Computed values

Q: What does r²SCAN+U give for MnSnGeO6 (space group P42nm)?
A: The band-gap shift per unit pressure is 35.5 meV/GPa, the calculated volume deformation potential of the band gap a_V is -8.11 eV, the calculated derivative of the smallest direct gap with respect to ln V is -8.29 eV, the relative change in magnetic moment per unit volumetric strain, (dM/M)/(dV/V) is 0.55 and the bulk modulus (K) is 228 GPa.

Task: estimate the r²SCAN result for CuCdAlS3 (space group Cm).
Answer: band-gap shift per unit pressure 59.0 meV/GPa, calculated volume deformation potential of the band gap a_V -4.48 eV, calculated derivative of the smallest direct gap with respect to ln V -4.37 eV and bulk modulus (K) 75.9 GPa

Q: What does r²SCAN+rVV10 give for SnNbF7 (space group P21/m)?
A: The band-gap shift per unit pressure is -99.0 meV/GPa, the calculated volume deformation potential of the band gap a_V is 3.68 eV and the bulk modulus (K) is 37.2 GPa.

Task: estimate the r²SCAN result for AgAsGeO5 (space group C2/c).
Answer: band-gap shift per unit pressure 30.1 meV/GPa, calculated volume deformation potential of the band gap a_V -3.86 eV and bulk modulus (K) 128 GPa

Task: estimate the r²SCAN+U result for Ca5O6V (space group C2/m).
Answer: band-gap shift per unit pressure -23.6 meV/GPa, calculated volume deformation potential of the band gap a_V 2.95 eV, calculated derivative of the smallest direct gap with respect to ln V 2.74 eV, relative change in magnetic moment per unit volumetric strain, (dM/M)/(dV/V) 0.11 and bulk modulus (K) 125 GPa

Q: What does r²SCAN+rVV10 give for Cu2MnSnTe4 (space group I-42m)?
A: The band-gap shift per unit pressure is 24.0 meV/GPa, the calculated volume deformation potential of the band gap a_V is -1.23 eV, the calculated derivative of the smallest direct gap with respect to ln V is -1.23 eV, the relative change in magnetic moment per unit volumetric strain, (dM/M)/(dV/V) is 0.14 and the bulk modulus (K) is 51.1 GPa.

Task: estimate the r²SCAN+rVV10 result for Bi2MgTe4 (space group R-3m).
Answer: band-gap shift per unit pressure -123 meV/GPa, calculated volume deformation potential of the band gap a_V 3.73 eV, calculated derivative of the smallest direct gap with respect to ln V 3.73 eV and bulk modulus (K) 30.4 GPa

Q: What does r²SCAN+rVV10 give for TlSbO3 (space group P-31c)?
A: The band-gap shift per unit pressure is -199 meV/GPa, the calculated volume deformation potential of the band gap a_V is 5.10 eV, the calculated derivative of the smallest direct gap with respect to ln V is 5.39 eV and the bulk modulus (K) is 25.7 GPa.

Q: What does r²SCAN give for K2TiSi3O9 (space group P63/m)?
A: The band-gap shift per unit pressure is 48.5 meV/GPa, the calculated volume deformation potential of the band gap a_V is -3.76 eV, the calculated derivative of the smallest direct gap with respect to ln V is -3.93 eV and the bulk modulus (K) is 77.6 GPa.

Task: estimate the r²SCAN result for delafossite AgLuO2.
Answer: band-gap shift per unit pressure 14.1 meV/GPa, calculated volume deformation potential of the band gap a_V -1.69 eV, calculated derivative of the smallest direct gap with respect to ln V -2.34 eV and bulk modulus (K) 120 GPa

Task: estimate the r²SCAN+U result for MgCoTeO6 (space group P-31c).
Answer: band-gap shift per unit pressure -16.6 meV/GPa, calculated volume deformation potential of the band gap a_V 2.14 eV, calculated derivative of the smallest direct gap with respect to ln V 2.16 eV, relative change in magnetic moment per unit volumetric strain, (dM/M)/(dV/V) 1.02 and bulk modulus (K) 129 GPa

Q: What does r²SCAN+rVV10 give for C12H8Br2N4Ni (space group Fdd2)?
A: The band-gap shift per unit pressure is -93.2 meV/GPa, the calculated volume deformation potential of the band gap a_V is 1.30 eV, the calculated derivative of the smallest direct gap with respect to ln V is 1.85 eV, the relative change in magnetic moment per unit volumetric strain, (dM/M)/(dV/V) is 0.01 and the bulk modulus (K) is 13.9 GPa.

Task: estimate the r²SCAN result for Ba3MgO9Sb2 (space group P-3m1).
Answer: band-gap shift per unit pressure 58.9 meV/GPa, calculated volume deformation potential of the band gap a_V -7.94 eV, calculated derivative of the smallest direct gap with respect to ln V -7.18 eV and bulk modulus (K) 135 GPa

Q: What does r²SCAN give for K2TiHF7 (space group P21/m)?
A: The band-gap shift per unit pressure is 16.9 meV/GPa, the calculated volume deformation potential of the band gap a_V is -0.34 eV, the calculated derivative of the smallest direct gap with respect to ln V is -0.28 eV and the bulk modulus (K) is 19.8 GPa.

Task: estimate the r²SCAN result for Hf3N2O3 (space group Cm).
Answer: band-gap shift per unit pressure 3.6 meV/GPa, calculated volume deformation potential of the band gap a_V -0.69 eV, calculated derivative of the smallest direct gap with respect to ln V -0.66 eV and bulk modulus (K) 194 GPa

Q: What does r²SCAN+rVV10 give for Ba2MgZrS5 (space group Cmc21)?
A: The band-gap shift per unit pressure is -71.4 meV/GPa, the calculated volume deformation potential of the band gap a_V is 3.35 eV, the calculated derivative of the smallest direct gap with respect to ln V is 2.96 eV and the bulk modulus (K) is 46.9 GPa.

Task: estimate the r²SCAN result for ordered ZnSe0.2S0.8 (space group I-4m2).
Answer: band-gap shift per unit pressure 58.8 meV/GPa, calculated volume deformation potential of the band gap a_V -4.46 eV, calculated derivative of the smallest direct gap with respect to ln V -4.46 eV and bulk modulus (K) 75.7 GPa

Task: estimate the r²SCAN+U+rVV10 result for Mn(SO4)(OH)·2H2O (space group P2_1/c).
Answer: band-gap shift per unit pressure 67.2 meV/GPa, calculated volume deformation potential of the band gap a_V -3.17 eV, calculated derivative of the smallest direct gap with respect to ln V -3.18 eV, relative change in magnetic moment per unit volumetric strain, (dM/M)/(dV/V) 0.09 and bulk modulus (K) 47.2 GPa

Task: estimate the r²SCAN+rVV10 result for C12H8CdN2O3S2 (space group P-1).
Answer: band-gap shift per unit pressure 19.4 meV/GPa, calculated volume deformation potential of the band gap a_V -0.41 eV, calculated derivative of the smallest direct gap with respect to ln V -0.48 eV and bulk modulus (K) 21.1 GPa

Task: estimate the r²SCAN+U result for FeMg14O16Zn (space group Pmmm).
Answer: band-gap shift per unit pressure 37.6 meV/GPa, calculated volume deformation potential of the band gap a_V -6.36 eV, relative change in magnetic moment per unit volumetric strain, (dM/M)/(dV/V) 0.04 and bulk modulus (K) 169 GPa

Task: estimate the r²SCAN+rVV10 result for GaNb4Se4Te4 (space group F-43m).
Answer: band-gap shift per unit pressure -16.5 meV/GPa, calculated volume deformation potential of the band gap a_V 1.01 eV, calculated derivative of the smallest direct gap with respect to ln V 0.70 eV, relative change in magnetic moment per unit volumetric strain, (dM/M)/(dV/V) 1.31 and bulk modulus (K) 60.9 GPa

Q: What does r²SCAN+U give for MgMn4O4F6 (space group P1)?
A: The band-gap shift per unit pressure is 0.5 meV/GPa, the calculated volume deformation potential of the band gap a_V is -0.05 eV, the relative change in magnetic moment per unit volumetric strain, (dM/M)/(dV/V) is 0.16 and the bulk modulus (K) is 90.8 GPa.

Task: estimate the r²SCAN+U result for YMoO4 (space group C2/c).
Answer: band-gap shift per unit pressure -8.6 meV/GPa, calculated volume deformation potential of the band gap a_V 1.38 eV, calculated derivative of the smallest direct gap with respect to ln V 1.42 eV, relative change in magnetic moment per unit volumetric strain, (dM/M)/(dV/V) 0.19 and bulk modulus (K) 161 GPa

Task: estimate the r²SCAN+rVV10 result for C14H9Cu2N5S2 (space group P2_1).
Answer: band-gap shift per unit pressure -2.7 meV/GPa, calculated volume deformation potential of the band gap a_V 0.05 eV and bulk modulus (K) 20.2 GPa

Task: estimate the r²SCAN result for Ba2ZnMoN4 (space group Pmmn).
Answer: band-gap shift per unit pressure 13.5 meV/GPa, calculated volume deformation potential of the band gap a_V -1.23 eV, calculated derivative of the smallest direct gap with respect to ln V -1.26 eV and bulk modulus (K) 90.8 GPa

Q: What does r²SCAN give for Ca2O6SbY (space group R3)?
A: The band-gap shift per unit pressure is 59.0 meV/GPa, the calculated volume deformation potential of the band gap a_V is -8.20 eV, the calculated derivative of the smallest direct gap with respect to ln V is -8.82 eV and the bulk modulus (K) is 139 GPa.

Task: estimate the r²SCAN+rVV10 result for C14H14Cu2I2N4 (space group P-1).
Answer: band-gap shift per unit pressure -37.1 meV/GPa, calculated volume deformation potential of the band gap a_V 0.58 eV, calculated derivative of the smallest direct gap with respect to ln V 0.12 eV and bulk modulus (K) 15.7 GPa

Q: What does r²SCAN+rVV10 give for C10H18Cu2N4O10 (space group P-1)?
A: The band-gap shift per unit pressure is -11.4 meV/GPa, the calculated volume deformation potential of the band gap a_V is 0.27 eV, the calculated derivative of the smallest direct gap with respect to ln V is -0.54 eV, the relative change in magnetic moment per unit volumetric strain, (dM/M)/(dV/V) is 0.02 and the bulk modulus (K) is 23.6 GPa.

Q: What does r²SCAN+U give for KO8V4 (space group C2/m)?
A: The band-gap shift per unit pressure is -6.5 meV/GPa, the calculated volume deformation potential of the band gap a_V is 0.93 eV, the calculated derivative of the smallest direct gap with respect to ln V is 1.42 eV, the relative change in magnetic moment per unit volumetric strain, (dM/M)/(dV/V) is 0.32 and the bulk modulus (K) is 144 GPa.

Task: estimate the r²SCAN+rVV10 result for PSbSnSr2 (space group P2_1/m).
Answer: band-gap shift per unit pressure 71.3 meV/GPa, calculated volume deformation potential of the band gap a_V -2.54 eV, calculated derivative of the smallest direct gap with respect to ln V -2.41 eV and bulk modulus (K) 35.7 GPa

Task: estimate the r²SCAN result for iron trialuminide (FeAl3) (space group P4_2/mnm).
Answer: band-gap shift per unit pressure -20.6 meV/GPa, calculated volume deformation potential of the band gap a_V 2.44 eV, calculated derivative of the smallest direct gap with respect to ln V 0.75 eV and bulk modulus (K) 119 GPa

Q: What does r²SCAN+U give for MgMnSnO4 (space group Imma)?
A: The band-gap shift per unit pressure is 3.5 meV/GPa, the calculated volume deformation potential of the band gap a_V is -0.50 eV, the calculated derivative of the smallest direct gap with respect to ln V is -0.50 eV, the relative change in magnetic moment per unit volumetric strain, (dM/M)/(dV/V) is 0.07 and the bulk modulus (K) is 142 GPa.